Crystal & Space group & System & Method & Remark & Nearest-neighbor Ag-Se distance (charge state +3) [Å] & Displacement of Ag from the lattice site in charge state +3 [Å] & Nearest-neighbor Ag-Se distance (charge state +2) [Å] & Displacement of Ag from the lattice site in charge state +2 [Å] & Nearest-neighbor Ag-Se distance (charge state +1) [Å] & Displacement of Ag from the lattice site in charge state +1 [Å] \\
\hline
cristobalite-like germanium(IV) selenide & #122 & point defect Ag$_{\mathrm{Ge}}$ & r2SCAN+rVV10 & this charge state isn't settled & 2.68 & 1.71 & 2.58 & 1.89 & 2.53 & 1.75 \\